When the step CH3OH* → CH2OH* + H* on DMBD-precovered Ru(0001) (1.3 DMBD/nm²) (1.59 nm² cell, dmbd: 2,3-dimethylbutadiene) is calculated with RPBE//rev-vdW-DF2 (remark: the clean surface's cell may differ in width), the energy of the transition state less that on the clean surface, both relative to the gas is 0.21 eV.
When the reaction chd* → cyclo[CH2CHCHCHCHCH]* + H* on Rh(111) precovered with 2.5 Me-amd per nm² (1.57 nm² cell, Me-amd: N,N'-dimethylacetamidinate, chd: 1,3-cyclohexadiene) is calculated with RPBE//rev-vdW-DF2 (remark: the clean surface's cell may differ in width; the clean surface's value is doubtful), the energy of the transition state less that on the clean surface, both relative to the gas is 2.09 eV.
When the reaction SiH(CH3)3* → Si(CH3)3* + H* on Mo(110) precovered with 10.7 F per nm² (1.12 nm² cell) is calculated with optB88-vdW//rev-vdW-DF2 (remark: the same calculation in rev-vdW-DF2 missed its lab check on clean surfaces' barriers; the layer has a lower arrangement that the search missed; the layer rearranges into a higher form than its reference, and a lower one may exist; the clean surface's value is doubtful; it binds differently on the clean surface), the energy of the transition state less that on the clean surface, both relative to the gas is -0.72 eV.